Q: What does DFT (PBEsol) give for a neutral Pt vacancy in Ru2Pt (space group Immm) (27-atom cell)?
A: The average outward movement of the atoms coordinating the defect site is -0.033 Å and the largest displacement of a host atom is 0.121 Å.

Q: What does DFT-LDA give for a two-dimensional crystal of HfSTe (space group P3m1, No. 156) (3 layers)?
A: The density of states within about 0.2 eV of the Fermi energy is 0.241 states/eV per atom.

Q: What does PW91 give for the (11-20) surface of BeZnO2 (space group P3m1, No. 156) (4.5 Å film)?
A: The ionisation energy is 6.14 eV.

Q: What does DFT (PBEsol) give for the (1 1 0) surface of TaWMo (space group I4mm, No. 107) (11.2 Å film)?
A: The surface energy is 3.27 J m⁻².

Q: What does r2SCAN meta-GGA give for the (0 0 1) surface of CoNiSi4 (space group C2/m, No. 12) (12.9 Å film)?
A: The density of states within about 0.2 eV of the Fermi energy is 0.343 states/eV per atom.

Q: What does RPBE give for the (1 1 0) surface of half-Heusler HfNiSi (4.0 Å film) (remark: doubtful: it includes the strain energy of another functional's geometry)?
A: The surface energy is 1.98 J m⁻².

Q: What does PET-OMat-S (machine-learned potential) give for the neutral Ga_{As} defect (next to 1 Ga and 3 In) in CuPt-ordered InGaAs2 (space group R3m, No. 160) (28-atom cell, from the pure elements)?
A: The energy of formation is 1.73 eV.

Q: What does DFT-LDA give for the (1 1 0) surface of TiVN2 (space group P4/mmm, No. 123) (4.1 Å film) (remark: doubtful: it includes the strain energy of another functional's geometry)?
A: The surface energy is 1.67 J m⁻².

Q: What does SevenNet-l3i5+D3(BJ) (machine-learned potential) give for In5GaSbAs5 (space group Cm, No. 8)?
A: The cell volume per atom is 28.5 Å3/atom.

Q: What does DFT (PBE) give for the (11-20) surface of Ca2N (space group R-3m) (3.6 Å film)?
A: The mean distance to the closest neighbouring atom is 2.203 Å, the extent of the slab's atomic coordinates along the surface normal is 1.900 Å and the shortest nearest-neighbor distance is 2.203 Å.

Task: estimate the DFT (PBEsol) result for the neutral V_{Sb} defect (site 2 of 2) in In4PAsSb2 (space group Pmm2, No. 25) (32-atom cell).
Answer: average outward movement of the atoms coordinating the defect site -0.301 Å and largest displacement of a host atom 0.726 Å

Task: estimate the DFT-LDA result for MoSTe (space group Cm, No. 8) (remark: doubtful).
Answer: average electron effective mass 0.65 mₑ